Compound; Space group; Case; Theory; Remark; Result; experiment
trigonal Se; P3₁21; -; DFT-PBEsol; doubtful: it relaxed to a cell whose proportions differ from the given one's by over 8%; "Hill shear modulus 19.73 GPa; E_Hill 48.27 GPa; elastic tensor component C11 37.14 GPa; elastic tensor component C12 10.35 GPa; elastic tensor component C13 28.76 GPa"; shear modulus = 6.6 GPa (trigonal gray, polycrystal), Young's modulus = 23.4 GPa (hexagonal, isotropic average of single-crystal elastic constants, ultrasonics), C11 = 18.6 GPa (trigonal, single crystal, 298 K), C12 = 7.1 GPa (hexagonal, single crystal, 300 K), C13 = 26.2 GPa (hexagonal, single crystal, 300 K)
ZrHf₃S₈; P2/m; -; PBE+D3(BJ); -; directional harmonic mean hole mass ⟨1/mh*⟩⁻¹ 0.654 m_0; -
NiNaSe₂; C2/c; -1% biaxial strain in the (001) plane; PET-OMat-S (machine-learned potential); doubtful: it relaxed to a cell whose proportions differ from the given one's by over 8%; average volume per atom 21.4 A^3/atom; -
Mo₄Se₅Te₃; Pm; -0.5% biaxial strain in the (001) plane; PBE+D3(BJ); without LO-TO splitting; highest-frequency Γ mode without LO–TO splitting 332 cm-1; -
defect chalcopyrite In₂ZnTe₄; -; at 1.5 GPa; DFT-r2SCAN; -; directional harmonic mean hole mass ⟨1/mh*⟩⁻¹ 0.234 m_0; -
Sn₂ZnMgO₆; R3; +2% biaxial strain in the (0001) plane, other dimensions held; rigid-ion Morse (force field); -; "strain-induced change in total energy 10.82 meV/atom; average in-plane normal stress (+ tensile, − compressive) 7.264 GPa"; -
Sn₄SiGe₃; P3m1; -1.5% biaxial strain in the (0001) plane; LAK; -; calculated electronic band gap 0.00 eV; -
Ti3Sn; Pm-3m; -; DFT-PBEsol; -; lowest zone-center optical phonon frequency (negative if imaginary) 153.2 cm-1; -
Ga2PAs; P3m1; -; DFT-PBE; -; average volume per atom 22.2 A^3/atom; -
Al₄Pt; Ccce; -; DFT-PBEsol; -; average volume per atom 17.4 A^3/atom; -
GaTlSSe; P6̄m2; -; rVV10; -; average volume per atom 27.2 A^3/atom; -
Si3GeC2; Cc; +1.2% biaxial strain in the (001) plane; DFT-r2SCAN; -; "d_max from Si to its first coordination shell 2.048 angstrom; εzz (z normal to the (001) plane) -0.269 %"; -
Cu2InAlO4; C2/m; +1% uniaxial strain along [100]; DFT-PBE; doubtful; directional harmonic mean hole mass ⟨1/mh*⟩⁻¹ 3.042 m_0; -
Zn₃SiO₅; P4/nmm; -; DFT-PBE; -; E_form -1.80 eV atom⁻¹; -
Ag₃LiCl₄; C2/m; -; PW91; doubtful; directional harmonic mean hole mass ⟨1/mh*⟩⁻¹ 0.992 m_0; -
Al₃AsSb₂; Imm2; +0.8% biaxial strain in the (001) plane; PET-OMat-S (machine-learned potential); -; lowest zone-center optical phonon frequency (negative if imaginary) 66.52 cm-1; -
GaAlN₂; P3m1; -; DFT-PBEsol; without LO-TO splitting; highest-frequency Γ mode without LO–TO splitting 700 cm-1; -
Cd₃S₂Se; C2/m; -3.6% biaxial strain in the (001) plane, other dimensions held; DFT-PBEsol; -; "mean NN distance 2.626 angstrom; shortest Se nearest-neighbour distance 2.652 angstrom; d_max from Se to its first coordination shell 2.754 angstrom"; -
Ga₃As₂Bi; I4̄m2; -; DFT (LDA); -; lowest zone-center optical phonon frequency (negative if imaginary) 38.99 cm-1; -
Al₃Ga₂InN₆; P3m1; -3% uniaxial strain along [0001]; DFT-PBEsol; -; "lattice parameter a 3.223 angstrom; cell length c 15.17 angstrom; mass per unit volume 5.101 g/cc; mean NN distance 1.908 angstrom; shortest Al nearest-neighbour distance 1.869 angstrom; d_max from Al to its first coordination shell 1.931 angstrom"; -
TlI; -; nanosheet, +2% biaxial strain in its plane; DFT-PBEsol; -; electron affinity 2.69 eV; -
MgPb₂S₃; P3̄m1; -; DFT-PBE; doubtful: the gap is so narrow that the bands may be inverted; directional harmonic mean hole mass ⟨1/mh*⟩⁻¹ 0.213 m_0; -
YLaO₃; P3m1; +3% biaxial strain in the (0001) plane; PET-MAD-S 1.6 (machine-learned potential); without LO-TO splitting; highest-frequency Γ mode without LO–TO splitting 486 cm-1; -
LuF₃; P3̄m1; at 4 GPa; PBE+D3; -; average volume per atom 13.6 A^3/atom; -
NbTaK₂O₆; P4/mmm; +1.8% shear strain between [001] and [100]; DFT-PBEsol; -; "mean NN distance 2.152 angstrom; shortest O nearest-neighbour distance 1.992 angstrom; d_max from O to its first coordination shell 1.996 angstrom"; -
ScGe₂SbS₅; P3m1; -; DFT-HSE06; -; calculated Eg^dir 1.083 eV; -
Fe₂YLaO₆; P4/mmm; -; r2SCAN+rVV10; doubtful: it includes the strain energy of another functional's geometry; E_form -2.64 eV atom⁻¹; -
TiHf₃N₂; Amm2; -; DFT-PBEsol; -; average volume per atom 14.3 A^3/atom; -
W₂Nb₂S₃Se₅; P3m1; -; DFT-r2SCAN; -; density of states within about 0.4 eV of the Fermi energy 0.349 states/eV per atom; -
W2CO; P-6m2; on the lattice of Nb2CO; BLYP; -; "density of states within about 0.2 eV of the Fermi energy 0.447 states/eV per atom; mean carrier speed at the Fermi energy 5.367 10⁵ m/s"; -
WSeO₆; P4/mmm; -; PET-OMat-S (machine-learned potential); -; elastic tensor component C44 74.92 GPa; -
ZrSiC₂; P6₃mc; -; DFT-PBEsol; -; conduction-band effective mass 0.45 m_0; -